| Crystal | Symmetry | System | Functional | Remark | Result |
|---|---|---|---|---|---|
| ZrSi2 | Cmcm | free-standing 0.42 nm diameter [001] nanowire, 3 atoms per repeat, as ZrSi2, 300 K, current along the wire | r²SCAN | not checked against measurements; magnetic here, unlike the bulk, perhaps spuriously; another spin state competes | ballistic-limit conductance (chemical potential shift Δμ = -0.2 eV) 0.940 G₀; ballistic-limit conductance (chemical potential shift Δμ = -0.1 eV) 1.08 G₀; ballistic-limit conductance (chemical potential shift Δμ = +0.1 eV) 0.864 G₀; ballistic-limit conductance (chemical potential shift Δμ = +0.2 eV) 0.598 G₀ |
| HfSi2 | No. 63 | freestanding nanowire (growth direction [100], diameter 0.58 nm), 6 atoms per unit cell, composition Hf2Si4, T = 300 K, transport along the wire axis | PBEsol on rescaled r2SCAN geometries | not checked against measurements | Sharvin conductance 3.48 G₀; ballistic conductance per unit area 1.03 ×10¹⁵ S/m²; area-normalized ballistic conductance relative to bulk 2.74; electrical conductivity normalized to the bulk value for the same constant relaxation time 1.76; percentage of ballistic conductance carried by majority-spin electrons 43 % |
| Ru2Al3 | I4/mmm | free-standing 0.47 nm diameter [100] nanowire, 4 atoms per repeat, as Al2Ru2, 300 K, current along the wire | r²SCAN | not checked against measurements; magnetic here, unlike the bulk, perhaps spuriously; functionals differ widely on its moments; another spin state competes | Sharvin conductance 2.92 G₀; ballistic conductance per unit area 1.29 ×10¹⁵ S/m²; area-normalized ballistic conductance relative to bulk 2.64; electrical conductivity normalized to the bulk value for the same constant relaxation time 2.91; percentage of ballistic conductance carried by majority-spin electrons 36 % |
| TaC | No. 225 | freestanding nanowire (growth direction [111], diameter 0.43 nm), 10 atoms per unit cell, composition Ta5C5, T = 300 K, transport along the wire axis | PBEsol on rescaled r2SCAN geometries | not checked against measurements; partly reconstructed from the ideal cut; very sensitive to the Fermi level; run without spin, though it may be magnetic | ballistic-limit conductance (chemical potential shift Δμ = -0.2 eV) 1.98 G₀; ballistic-limit conductance (chemical potential shift Δμ = -0.1 eV) 1.75 G₀; ballistic-limit conductance (chemical potential shift Δμ = +0.1 eV) 1.00 G₀; ballistic-limit conductance (chemical potential shift Δμ = +0.2 eV) 0.999 G₀ |
| Co | Fm-3m | free-standing 0.99 nm diameter [110] nanowire, 18 atoms per repeat, 300 K, current along the wire | RPBE on rescaled PBEsol geometries | not checked against measurements; a lower magnetic state may have been missed | ballistic-limit conductance (chemical potential shift Δμ = -0.2 eV) 14.4 G₀; ballistic-limit conductance (chemical potential shift Δμ = -0.1 eV) 13.2 G₀; ballistic-limit conductance (chemical potential shift Δμ = +0.1 eV) 13.8 G₀; ballistic-limit conductance (chemical potential shift Δμ = +0.2 eV) 13.9 G₀ |
| PtAl2 | No. 225 | freestanding nanowire (growth direction [100], diameter 0.94 nm), 24 atoms per unit cell, composition Al16Pt8, T = 300 K, transport along the wire axis | PBEsol + non-self-consistent spin-orbit coupling on rescaled r2SCAN geometries | not checked against measurements | ballistic-limit conductance (chemical potential shift Δμ = -0.2 eV) 3.01 G₀; ballistic-limit conductance (chemical potential shift Δμ = -0.1 eV) 3.19 G₀; ballistic-limit conductance (chemical potential shift Δμ = +0.1 eV) 4.94 G₀; ballistic-limit conductance (chemical potential shift Δμ = +0.2 eV) 3.19 G₀ |
| MoP | No. 187 | freestanding nanowire (growth direction [2-1-10], diameter 1.91 nm), 64 atoms per unit cell, composition Mo32P32, T = 300 K, transport along the wire axis | PBEsol on rescaled r2SCAN geometries | not checked against measurements | Sharvin conductance 15.6 G₀; ballistic conductance per unit area 0.430 ×10¹⁵ S/m²; area-normalized ballistic conductance relative to bulk 0.685; electrical conductivity normalized to the bulk value for the same constant relaxation time 0.308; percentage of ballistic conductance carried by majority-spin electrons 50 % |
| Pt2Al3 | P-3m1 | free-standing 0.58 nm diameter [2-1-10] nanowire, 7 atoms per repeat, as Al4Pt3, 300 K, current along the wire | RPBE on rescaled r2SCAN geometries | not checked against measurements; functionals differ widely on its moments | Sharvin conductance 4.97 G₀; ballistic conductance per unit area 1.42 ×10¹⁵ S/m²; area-normalized ballistic conductance relative to bulk 2.99; electrical conductivity normalized to the bulk value for the same constant relaxation time 1.91 |
| OsSi | No. 221 | freestanding nanowire (growth direction [100], diameter 0.81 nm), 12 atoms per unit cell, composition Os6Si6, T = 300 K, transport along the wire axis | PBEsol + non-self-consistent spin-orbit coupling on rescaled r2SCAN geometries | not checked against measurements; functionals differ widely on its moments; its moments gain little, and may vanish with more k-points | ballistic-limit conductance (chemical potential shift Δμ = -0.2 eV) 6.31 G₀; ballistic-limit conductance (chemical potential shift Δμ = -0.1 eV) 5.84 G₀; ballistic-limit conductance (chemical potential shift Δμ = +0.1 eV) 5.14 G₀; ballistic-limit conductance (chemical potential shift Δμ = +0.2 eV) 5.15 G₀ |
| Mo3Si | No. 223 | freestanding nanowire (growth direction [100], diameter 0.78 nm), 16 atoms per unit cell, composition Mo12Si4, T = 300 K, transport along the wire axis | r²SCAN | not checked against measurements; magnetic here, unlike the bulk, perhaps spuriously | ballistic-limit conductance (chemical potential shift Δμ = -0.2 eV) 6.77 G₀; ballistic-limit conductance (chemical potential shift Δμ = -0.1 eV) 5.74 G₀; ballistic-limit conductance (chemical potential shift Δμ = +0.1 eV) 5.41 G₀; ballistic-limit conductance (chemical potential shift Δμ = +0.2 eV) 4.93 G₀ |